Calculated properties

GaN, V_N–Mn_Ga pair, charge +1, spin 2, about Cs symmetry, nucleus: Ga with 4 N at 1.94 to 1.96 Å, 3.13 Å from the atom with the most spin, mean of 2 alike | HSE | C_Q(⁶⁹Ga) 6.84 MHz | η 0.59 | spin density integrated over the atom's Voronoi cell 0.010 electrons | PAW-sphere s spin population of the atom 0.003 electrons | p-orbital spin population in the atom's PAW sphere 0.005 electrons | atomic d spin population ρ_d (PAW sphere) 0.002 electrons
θ-Al2O3 (space group No. 12), H_i–Ga_Al pair, charge 0, spin 1/2, on the Al site with 4 O at a mean 1.77 Å, about C1 symmetry, nucleus: Ga with 4 O at 1.83 to 1.89 Å and 1 H at 1.97 Å, part of the defect, 1.97 Å from the atom with the most spin | PBEsol on HSE06 geometries (remark: this charge is never the stable one) | C_Q(⁶⁹Ga) 14.0 MHz | spin density integrated over the atom's Voronoi cell 0.035 electrons
β-Ga2O3, Be_Ga–Al_Ga pair, charge +1, spin 1, on the Ga site with 4 O at a mean 1.84 Å and the Ga site with 6 O at a mean 2.00 Å, about C1 symmetry, nucleus: Ga with 6 O at 1.91 to 2.18 Å, 2.18 Å from the atom with the most spin | PBEsol on HSE06 geometries | C_Q(⁶⁹Ga) 23.2 MHz | spin density integrated over the atom's Voronoi cell -0.004 electrons
rutile SnO2 (space group P42/mnm), Ga on Sn's site next to Ga on Sn's site, charge -1, spin 1/2, about Cs symmetry, nucleus: Ga with 6 O at 1.92 to 2.17 Å, part of the defect, 2.17 Å from the atom with the most spin | PBEsol on HSE06 geometries | C_Q(⁶⁹Ga) -8.36 MHz | spin density integrated over the atom's Voronoi cell -0.006 electrons
4H-SiC (space group P63mc), B on Si's site next to Ga on Si's site, 4H polytype, charge -1, spin 1/2, on the hexagonal site of Si and the hexagonal site of Si, about C1 symmetry, nucleus: Ga with 4 C at 1.98 to 2.15 Å, part of the defect, 2.15 Å from the atom with the most spin | r²SCAN on HSE06 geometries | C_Q(⁶⁹Ga) 43.1 MHz | spin density integrated over the atom's Voronoi cell 0.056 electrons
GaInO4Zn (space group No. 10), Os_Ga defect, Ga and Zn ordered in rows, charge 0, spin 3/2, about Cs symmetry, nucleus: Ga with 5 O at 1.84 to 2.24 Å, 3.44 Å from the atom with the most spin, mean of 2 alike | DD-PBE0 on HSE06 geometries | C_Q(⁶⁹Ga) 16.7 MHz | spin density integrated over the atom's Voronoi cell 0.014 electrons
OZn, N_O–Ga_Zn pair, charge +1, spin 1/2, about Cs symmetry, nucleus: Ga with 3 O at 1.87 to 1.88 Å and 1 N at 1.89 Å, part of the defect, 1.89 Å from the atom with the most spin | PBEsol on HSE06 geometries | C_Q(⁶⁹Ga) -19.0 MHz | spin density integrated over the atom's Voronoi cell 0.001 electrons